{"formula": "the aqueous cleavage of the Ge-O bond of GeH(SiH3)2-OH (a cluster model of SiGe) by F⁻", "case": "3 further explicit waters, etchant at 1 mol/L, associative path", "xc": "LC-ωPBE-D3(BJ)/SMD//B3LYP-D4", "remark": "this method missed its lab check; no saddle was found, so a constrained structure stands in for it", "Gibbs energy of the first transition state relative to the separated reactants (Ge-F forms, 25 °C) [kJ/mol]": 64.2}
{"formula": "amorphous InGaO_x (In/Ga = 1/2)", "case": "In atom (neighbours O at 2.12, 2.15, 2.17, 2.19, 2.29 and 2.31 Å; nearest metal Ga at 3.15 Å), undefected host, quenched structure no. 3", "xc": "r2SCAN ΔSCF", "remark": "not checked against measurements; a learned potential made the glass", "core-level In 3d binding-energy shift (relative to its element's mean in the defect-free film) [eV]": 0.18}
{"formula": "reaction NiCp(NO)* → Ni(cyclo[CCHCHCHCH])(NO)* + H* on Al/Ni-terminated NiAl(110) precovered with 3.0 (Cp) per nm²", "case": "A = 1.64 nm²", "xc": "r2SCAN+rVV10//rev-vdW-DF2", "remark": "the same calculation in rev-vdW-DF2 missed its lab check on clean surfaces' barriers; any barrier to entering the layer is left out", "energy of the transition state relative to the gas-phase reactant [eV]": -0.05}
{"formula": "amorphous oxide with a metal composition of In:Ga:Zn = 5:1:6", "case": "O atom (bonded to 1 In and 3 Zn; 3.89 Å from the defect) at an O vacancy holding one H (charge -1; as H on metal; the missing O was bonded to 4 In; nearest metals In at 1.5 Å, In at 2.1 Å, In at 2.2 Å, In at 2.5 Å and Zn at 3.7 Å)", "xc": "HSE06 on r2SCAN geometries", "remark": "such values missed their lab check; a learned potential made the glass; it may ionize in a larger cell; metals trap two of the electrons, and in HSE06 such forms are almost never as stable as charge +1", "quadrupole coupling C_Q of ¹⁷O [MHz]": -2.03}
{"formula": "bare InAs(110)", "case": "band of the antisymmetric N-C stretch of CH3 bonded to N (one mode per cell) at the reacting site after the step SiMe3(NMe2) → SiMe3* + NMe2*, 1.6 nm² cell", "xc": "DFT (PBEsol)", "remark": "the product may have lower forms", "mean length of the stretching bonds [Å]": 1.439}
{"formula": "Al3Ni2", "sg": "P-3m1", "case": "calcium dopant on a nickel site (Ca_Ni)", "xc": "RPBE on r2SCAN geometries", "remark": "not checked against measurements", "solution energy (against bulk Ca and bulk Ni) [eV]": 4.46}
{"formula": "amorphous Ga-Zn oxide (Ga:Zn = 2:1)", "case": "O atom (neighbours Ga at 1.82 Å (which has 4 O), Ga at 1.94 Å (4 O), Ga at 1.95 Å (4 O); 1.69 Å from the defect) at an O vacancy (charge +2; the missing O was bonded to 2 Ga and 1 Zn; nearest metals Ga at 1.9 Å, Ga at 2.1 Å, Zn at 2.5 Å, Ga at 3.4 Å and Ga at 3.5 Å), 1 eV broadening, energy scale calibrated to ZnO's measured peak", "xc": "LAK with a full core hole on r2SCAN geometries", "remark": "not checked against measurements; a learned potential made the glass", "peak cross-section of the O K-edge absorption (1st of 3 peaks) [Mb]": 1.61, "peak cross-section of the O K-edge absorption (2nd of 3 peaks) [Mb]": 0.80, "peak cross-section of the O K-edge absorption (3rd of 3 peaks) [Mb]": 0.50}
{"formula": "otherwise clean Ge(001)-2×1", "case": "reaction CH2* → CH* + H* (decomposition of an adsorbed fragment; the group's H moves to a surface Ge atom that is bonded to its site) bridging neighbouring atoms of two dimers in one row (Ge and Ge), 2.56 nm² cell", "xc": "r2SCAN+rVV10", "remark": "this method missed its lab check on barriers; other bonds change too; the surface rearranged as it relaxed", "reverse barrier [eV]": 2.09}
{"formula": "zinc substituting for hafnium near the interface of amorphous HfO2 on amorphous InGaZn4O7", "case": "layer: amorphous HfO2, distance from interface 2: 1.0 Å, bonded atoms: 7 O", "xc": "HISS", "remark": "one site in one model; a metastable level in HSE06; not converged with the cell's size; the same calculation in HSE06 missed its lab check", "transition level above valence band of amorphous InGaZn4O7 (-1/-2) [eV]": 1.86}
{"formula": "thermal ALD cycle MoF5 → purge → SiH4 → purge for Mo5Si3 on the Si-terminated (110) surface of Mo5Si3", "case": "doses: 10 Pa for 2 s then 100 Pa for 10 s, with 5 s purges", "xc": "a mean-field microkinetic model on optB88-vdW//rev-vdW-DF2 (worse than guessing on published processes)", "remark": "this model missed its lab check; growth from the precursor alone may be false; some by-products' volatility is assumed; saturation is unsure, as dense layers rebuild the surface; self-limited growth, off the film's composition; the outcome rests on a by-product's vapour pressure, which is very unsure", "net Mo growth per cycle (200 °C) [atoms/nm²]": 0.27, "net Si growth per cycle (200 °C) [atoms/nm²]": 0.54}
{"formula": "alpha-gallium nitride", "case": "complex formed by an arsenic dopant on a nitrogen site and an arsenic dopant on a nitrogen site (As_N–As_N), N↑ − N↓ equivalent to 1 μB at q = +1 and 0 μB at q = 0", "xc": "DFT (r2SCAN)", "remark": "such energies were too low in their lab check", "vertical emission energy if radiative (electron capture at charge +1) [eV]": 1.03, "vertical photoionization energy (electron release from charge 0) [eV]": 2.04, "vertical emission energy if radiative (hole capture at charge 0) [eV]": 0.32, "vertical photoionization energy (hole release from charge +1) [eV]": 1.33}
{"formula": "amorphous InGaO_x (In/Ga = 2/1)", "case": "In atom (bonded to 6 O; 2.22 Å from the defect) at an O vacancy (charge +2; the missing O was bonded to 4 In; nearest metals In at 2.2 Å, In at 2.3 Å, In at 2.3 Å, In at 2.5 Å and In at 3.6 Å)", "xc": "HSE06 on r2SCAN geometries", "remark": "such values missed their lab check, which had only other elements; a learned potential made the glass", "quadrupole coupling C_Q of ¹¹⁵In [MHz]": 225}